DFT results

Within r²SCAN on r²SCAN+rVV10 geometries, a surface Hf atom (bonded to 3 O and 4 F, and to O of the adsorbate; 2.1 Å below the adsorbate-free surface's top heavy atom) beside intact adsorbed H2O on fluorinated monoclinic HfO2(-111) with a surface F density of 18.3 × 10¹⁴ cm⁻² (adsorbed at an areal density of 0.76/nm²) (remark: the surface is metastable, as it has a lower form; a bond of the surface opens) is found to have a Bader charge of Hf (ground state) of 2.73 e and a Bader charge of Hf (with the core hole, counting its charge) of 2.92 e.